DFT results

Compound; Case; Theory; Remark; Result
pristine Ru(0001); "(2,4-dimethylpentadienyl)(ethylcyclopentadienyl)ruthenium adsorbed on a full inhibitor layer of trimethoxy(propyl)silane (bound by Si(nPr)(OMe)3 → SiC6H15O3* + ½ H2; 1.9 per nm²), less one molecule per cell,, 1.57 nm² supercell"; optB88-vdW//r2SCAN+rVV10; not checked against measurements; non-dissociative adsorption energy (negative if bound) -1.19 eV
4H-SiC; F-vacancy pair (F(C)–V(C)), 4H, q = +3, sites: C (4 Si at 1.89 Å) and C (4 Si at 1.88–1.90 Å); DFT-r2SCAN; the vacancy's electrons may be shared out unevenly; "Si Bader charge (one atom, 3.2 Å from the defect center) 2.72 e; Si Bader charge (one atom, 3.3 Å from the defect center) 2.68 e; C Bader charge (one atom, 3.4 Å from the defect center) -2.71 e; Si Bader charge (one atom, 3.5 Å from the defect center) 2.18 e; C Bader charge (one atom, 3.8 Å from the defect center) -2.73 e; C Bader charge (mean of 2 atoms, 4.4 Å from defect centre) -2.73 e"
gas-phase reaction MgCp(NiPr2) → MgCp + NiPr2; -; a collision-limit estimate on CCSD(T)//PBE0-D3(BJ); not checked against measurements; "upper limit of log10 k∞ (k∞ in s⁻¹) at 200 °C -15.0; upper limit of log10 k∞ (k∞ in s⁻¹) at 300 °C -9.1; upper limit of log10 k∞ (k∞ in s⁻¹) at 400 °C -4.9"
m-HfO2 (space group P21/c) with substitutional Gd at 3.12% of cation sites and F at 1.56% of anion sites; σ = 0, single SQS configuration, Hf31GdO63F; DFT (LDA); "not checked against measurements; 4f levels left out"; calculated VBM–CBM gap (counting any defect levels) 3.97 eV